Calculations on an Au atom occupying a Be lattice site in BeBr2 (P3121, trigonal) (1/9 substitution) with WC yield a total spin moment per cell of 1 μB and a maximum atom-resolved spin moment of 0.304 μB.

With PET-OMat-S (machine-learned potential), we obtain for FeB-type TiSi an atomic volume of 14.9 Å^3/atom.

Calculations on the (100) surface of TiNb2Al9 (C2/m) (13.6 Å film) with LDA yield a ⟨d_NN⟩ of 2.655 Å, a geometric slab thickness excluding atomic radii of 11.72 Å and a shortest nearest-neighbor distance of 2.592 Å.

Calculations on a neutral Bi vacancy (site 2 of 2) in Bi2Sb2SeTe5 (Cm) (30-atom cell, from the pure elements) with LDA (remark: doubtful: it includes the strain energy of another functional's geometry) yield a ΔE_f of 2.43 eV.

With SevenNet-l3i5 (machine-learned potential), we obtain for the (001) surface of rock-salt HfN (Fm-3m) (6.8 Å film) a γ_surf of 1.38 J/m^2.

With RPBE, we obtain for the neutral Al vacancy (site 2 of 2) in ordered Al0.5Ga0.5N (P3m1, trigonal) (32 atoms/cell) a total spin moment per cell of 3 μB and a maximum atom-resolved spin moment of 0.700 μB.

Calculations on a (0 0 1)-oriented B11 TiCu surface (t_film = 5.8 Å) with WC yield a N(E) within ~0.2 eV of E_F of 2.272 states/eV per atom.

Calculations on a Br atom occupying a S lattice site (site 1 of 2) in ordered AlSe0.5S0.5 (R3m, rhombohedral) (1/8 substitution) with MACE-MPA-0+D3(BJ) (machine-learned potential) yield a substitutional energy of 0.53 eV.

Calculations on a (11-20)-oriented L11 PtPd surface (t_film = 9.8 Å) with PBE yield a γ_surf of 1.76 J/m^2.

With SevenNet-l3i5 (machine-learned potential), we obtain for a (0 0 1)-oriented Hf2Au surface (I4/mmm, tetragonal) (t_film = 17.3 Å) a γ_surf of 2.00 J/m^2.

Calculations on a (0001)-oriented ε-Fe surface (t_film = 7.7 Å) with PBEsol (remark: doubtful) yield a work function φ of 5.32 eV. In the lab, Fe (β, bcc, Im-3m) shows a work function of 4.48 eV (below about 910 C transition, thermionic).

With EAM (force field), we obtain for a (0001)-oriented dhcp Ag surface (t_film = 11.7 Å) a γ_surf of 0.86 J/m^2. Measurements on Ag (Fm-3m) find a mean surface energy of 1.14 J/m².

Calculations on a (1 0 0)-oriented V2RuCoSi2 surface (Pmn21, orthorhombic) (t_film = 3.7 Å) with PBE yield a γ_surf of 2.34 J/m^2.

With PBEsol, we obtain for a (10-10)-oriented VTaC2 surface (R-3m, rhombohedral) (t_film = 5.3 Å) (remark: doubtful: it includes the strain energy of another functional's geometry) a γ_surf of 3.59 J/m^2.

With PBE, we obtain for Cs4HfZrBr12 (R-3m, rhombohedral) (remark: doubtful) an electron effective mass of 1.77 m_0.

With HSEsol, we obtain for a (1 0 0)-oriented ordered Mg0.2Zn0.8O surface (C2/m, monoclinic) (t_film = 17.4 Å) an E_vac − E_VBM of 5.60 eV.

With PBEsol, we obtain for a 2D form of In3TeSeS a calculated band-gap energy of 1.30 eV.

With PBEsol+D3(BJ), we obtain for the (11-20) surface of Mg2HgZn2Te5 (R3m) (6.8 Å film) an E_vac − E_VBM of 5.20 eV.

With LDA, we obtain for a (11-20)-oriented NiAs-type CrSb surface (t_film = 6.0 Å) a work function φ of 4.59 eV.

Calculations on Au2WS4 (P-42m) with PBE (remark: doubtful) yield an electron effective mass of 0.55 m_0.

Calculations on a 2D form of SnGeS2Se2 (Pm, monoclinic) (2 layers thick) with vdW-DF-C09 (remark: doubtful) yield an E_vac − E_VBM of 5.86 eV.

With SevenNet-0 (machine-learned potential), we obtain for IrPtAu2 (P-6m2) a ΔH_f of 0.22 eV/atom.

With PBE, we obtain for Li3Mg2 (C2/m, monoclinic) (remark: without LO-TO splitting) a highest Γ-point phonon frequency of 330 1/cm.

With PBE+D3(BJ), we obtain for a sheet of ZrSnS4 (C2/m) (1 layer) a CBM depth below vacuum of 6.24 eV.

Calculations on MgZn4SSe4 (R3m, rhombohedral) with PBEsol yield an atomic volume of 22.4 Å^3/atom.

Calculations on the neutral F vacancy in ReO3-type AlF3 (32 atoms/cell) with r²SCAN (remark: doubtful) yield a total spin moment per cell of 1 μB.

Calculations on the (11-20) surface of wurtzite GaAs (P63mc) (8.1 Å film) with RPBE yield an E_vac − E_VBM of 5.03 eV. In experiments on GaAs (F-43m), the ionisation energy is 5.5 eV (photoemission threshold).

With PBEsol, we obtain for a 2D form of ordered As2Se1.5S1.5 a ⟨d_NN⟩ of 2.317 Å, a geometric thickness (center to center of the outermost atoms) of 2.816 Å, a lattice parameter along the a axis of 4.141 Å, a unit-cell edge length b of 11.70 Å, an average bond length from Se to its 2 closest atoms of 2.436 Å and an average bond length from S to its 2 closest atoms of 2.290 Å.

Calculations on a 2D form of VCr2Se2Te4 (C2/m, monoclinic) (1-layer slab) with rVV10 yield a work function φ of 5.12 eV.

Calculations on tetragonal SrTiO3 with LDA yield a lattice parameter along the a axis of 5.426 Å, a unit cell dimension c of 7.737 Å, a theoretical density of 5.349 g/cm3, a ⟨d_NN⟩ of 2.061 Å and a shortest nearest-neighbor distance of 1.930 Å. Experimentally, it has a = 5.51, c = 7.798 Å (tetragonal, below 105 K). Experimentally, SrTiO3 (Pm-3m) has a density of 5.13 g/cm³ (synthetic).

With PBE, we obtain for a 2D form of ordered Bi2S1.5Te1.5 an E_vac − E_VBM of 5.77 eV.

Calculations on alpha-Hg2MoO4 (C2/c) with rev-vdW-DF2 yield an electron effective mass of 0.56 m_0.